Formula; Space group; System; Method; Remark; Result
In₄AuPd; P4/mmm, #123; (101)-oriented surface, 14.9 Å thin film; r²SCAN+D3(BJ)-ATM; -; DOS near E_F (about ±0.2 eV) 0.410 states/eV per atom
Ni₂H; P3̄m1, #164; -; r²SCAN+rVV10; -; "DOS near E_F (about ±0.2 eV) 1.161 states/eV per atom; avg. Fermi velocity v_F 2.188 10⁵ m/s; spin polarization near the Fermi level -68.87 %; max. atomic spin moment m_s 0.394 μB"
1T-Ta2CS2; P-3m1; sheet, 2 layers; HSE06+D3(BJ); -; DOS near E_F (about ±0.2 eV) 0.210 states/eV per atom
Ti₃Ge; Cmcm, #63; (001)-oriented surface, 9.1 Å thin film; r2SCAN; -; DOS near E_F (about ±0.2 eV) 1.288 states/eV per atom
Sn₂Ti₂Sc₂O; I4/mmm, #139; (100)-oriented surface, 8.2 Å thin film; HISS; -; DOS near E_F (about ±0.2 eV) 0.636 states/eV per atom
AlGa₂Y₆; P6̄2m, #189; (101̄0)-oriented surface, 13.5 Å thin film; HSE06; -; DOS near E_F (about ±0.2 eV) 0.834 states/eV per atom
NiScMg; Cmcm, #63; (001)-oriented surface, 7.5 Å thin film; HSEsol; -; DOS near E_F (about ±0.2 eV) 0.688 states/eV per atom
Ga₂In₂La₃; C2/m, #12; (010)-oriented surface, 4.1 Å thin film; PBEsol; -; DOS near E_F (about ±0.2 eV) 1.179 states/eV per atom
Heusler ZrNi2In; Fm-3m; -; vdW-DF-C09; -; "DOS near E_F (about ±0.2 eV) 0.815 states/eV per atom; avg. Fermi velocity v_F 3.352 10⁵ m/s"
Hf2NbWC4; C2/m; (010) surface, 4.7 Å film; r²SCAN+SOC; -; DOS near E_F (about ±0.2 eV) 0.410 states/eV per atom
Cu₃Ni₂Pt; Cm, #8; (010)-oriented surface, 7.8 Å thin film; BEEF-vdW; -; "DOS near E_F (about ±0.2 eV) 0.932 states/eV per atom; spin polarization near the Fermi level -50.49 %; max. atomic spin moment m_s 0.652 μB"
Sn₂Ag₈Mg; C2/m, #12; (110)-oriented surface, 7.9 Å thin film; HSE12s; -; DOS near E_F (about ±0.2 eV) 0.360 states/eV per atom
B2 NpAs; -; (110)-oriented surface, 7.3 Å thin film; MS-PBEl; -; "DOS near E_F (about ±0.2 eV) 2.833 states/eV per atom; spin polarization near the Fermi level 93.07 %; max. atomic spin moment m_s 4.003 μB"
Nb3W2Mo4; P-3m1; (10-10) surface, 7.8 Å film; r²SCAN+SOC; -; DOS near E_F (about ±0.2 eV) 0.831 states/eV per atom
Cu₄Pt₇; P1̄, #2; (010)-oriented surface, 4.6 Å thin film; r2SCAN; -; DOS near E_F (about ±0.2 eV) 1.131 states/eV per atom
MnTe₂; P3̄m1, #164; ultrathin sheet, 3 ML; LDA; -; "DOS near E_F (about ±0.2 eV) 0.690 states/eV per atom; spin polarization near the Fermi level -49.31 %; max. atomic spin moment m_s 2.470 μB; MAE per unit area of the film (positive for easy axis) 3.919 mJ/m²; orbital moment m_orb of the most strongly magnetic element 0.071 μB"
FeCu2Al4; I4/mmm; -; WC; -; DOS near E_F (about ±0.2 eV) 0.470 states/eV per atom
Al₄La₃Ge₂; C2/m, #12; (010)-oriented surface, 8.6 Å thin film; v2-sregTM; -; DOS near E_F (about ±0.2 eV) 0.592 states/eV per atom
InZn₂La; Pmma, #51; (001)-oriented surface, 15.3 Å thin film; PBEsol; -; DOS near E_F (about ±0.2 eV) 0.493 states/eV per atom
Co₂CsS₂; I4/mmm, #139; -; LDA; -; "DOS near E_F (about ±0.2 eV) 0.851 states/eV per atom; spin polarization near the Fermi level 32.22 %; max. atomic spin moment m_s 0.665 μB"
Mg₃Ba; Fm3̄m, #225; (110)-oriented surface, 22.0 Å thin film; vdW-DF-cx; -; DOS near E_F (about ±0.2 eV) 0.694 states/eV per atom
Ni₂Pd₃; C2/c, #15; -; PBEsol; -; "DOS near E_F (about ±0.2 eV) 1.567 states/eV per atom; spin polarization near the Fermi level -77.50 %; modulus of rigidity (Hill average) 69.75 GPa; VRH Young's modulus 188.2 GPa; max. atomic spin moment m_s 0.862 μB; Voigt-Reuss-Hill Poisson ratio ν_VRH 0.349"
ThCr2Si2-type Ir₂GdSi₂; -; (100)-oriented surface, 8.1 Å thin film; HSE06; not the ground state; "DOS near E_F (about ±0.2 eV) 0.396 states/eV per atom; spin polarization near the Fermi level 1.97 %; max. atomic spin moment m_s 7.168 μB"
Al₆Ag; R3̄m, #166; (112̄0)-oriented surface, 7.2 Å thin film; TASK; -; DOS near E_F (about ±0.2 eV) 0.286 states/eV per atom